Calculated properties

When an N atom (bonded to 2 H and C, and to Hf of the surface) of intact adsorbed tBuNH2 on am-HfO$_2$ with a surface OH concentration of 6.7 per nm² (coverage 0.84 per nm²) is calculated with r2SCAN ΔSCF on r2SCAN+rVV10 geometries (remark: its lab check passed, but had no case like this; one small patch, and a learned potential made the glass), the N 1s BE (vs. E$_{vac}$ of the adsorbate-free surface, one-point calibration to experiment) is 404.19 eV.